| Formula | Space group | System | Functional | Remark | Formation enthalpy [eV] |
|---|---|---|---|---|---|
| InAu<sub>2</sub>Ba | R-3m, #166 | neutral native indium interstitial (In<sub>i</sub>), 32-atom simulation cell, with respect to the elemental phases | MS1 | doubtful: it includes the strain energy of another functional's geometry | 0.71 |
| K<sub>2</sub>S<sub>2</sub>O<sub>5</sub> | P2<sub>1</sub>/m, #11 | neutral oxygen-site vacancy (V<sub>O</sub>) (site 1 of 3), 36-atom simulation cell, with respect to the elemental phases | SevenNet-0 (machine-learned potential) | - | 2.56 |
| HgCs<sub>2</sub>F<sub>6</sub> | Fm-3m, #225 | neutral native cesium interstitial (Cs<sub>i</sub>), 36-atom simulation cell, with respect to the elemental phases | r²SCAN | - | -4.77 |
| ZnCuF<sub>5</sub> | C2/c, #15 | neutral fluorine-site vacancy (V<sub>F</sub>) (site 3 of 3), 28-atom simulation cell, with respect to the elemental phases | HSE | not the ground state; doubtful: it includes the strain energy of another functional's geometry | 1.31 |